Simulation summary

r²SCAN gives Cs2KAlBi2 (Ibam) a r2SCAN gap without the coupling of 0.84 eV.
r²SCAN predicts that BaAsO2Cl (Cmcm) has a r2SCAN gap without the coupling of 3.42 eV.